Compound; Symmetry; System; Method; Remark; Result; experiment
Ni₃Pd₇; C2/m; -; N12; -; magnetic moment 0.4 μB/atom; -
NaBi2TaO6; R3; R3 order with 29% unlike pairs; hybrid DFT (HSE06); -; theoretical bandgap energy 3.6 eV; -
CrBrI2; Ama2; -; DFT (LDA); not the ground state; highest spin moment of any atom 3.319 μB; -
InSe (indium(II) selenide); I4/mmm; biaxially strained by +1% in the (001) plane, cell otherwise fixed; hybrid DFT (HSE06); doubtful; theoretical E_g^dir 1.555 eV; unstrained InSe (hexagonal layered): smallest direct gap = 1.4 eV
Ti3Sn; Pm-3m; +2.4% biaxial strain in the (110) plane; DFT (r2SCAN); -; "calculated density 5.872 g/cm³; average nearest-neighbor distance ⟨d_NN⟩ 2.899 Å; shortest Sn–neighbor distance in the first coordination shell 2.899 Å; longest Sn–X distance (X = first-shell neighbor) 3.008 Å; lattice strain perpendicular to the (110) planes -1.328 %"; unstrained Ti3Sn (P63/mmc): density = 6 g/cm³
TeSO4; C2/c; at 2 GPa; rev-vdW-DF2; -; theoretical bandgap energy 2.4 eV; -
Ca₂AsN₃; Cmc2₁; -; hybrid DFT (HSE06); -; theoretical bandgap energy 3.9 eV; -
TaLu₂YO₇; Cmcm; -; SevenNet-0 (machine-learned potential); -; "isotropic shear modulus μ (Hill approximation) 88.67 GPa; VRH Young's modulus 225.8 GPa; isotropic Poisson ratio (VRH) 0.274; longitudinal sound velocity v_l (polycrystalline) 5.773 km s⁻¹; polycrystalline shear wave velocity 3.223 km s⁻¹; elastic Debye temperature θ_D 455.0 K"; -